Simulation summary

According to r²SCAN, Sr$_{2}$Cu$_{3}$O$_{4}$Cl$_{2}$ in I4/mmm has a degree of spin polarisation of a current flowing in the best direction of 0.0 %, a max. AM spin splitting of 0.00 eV and an average AM spin splitting of 0.000 eV.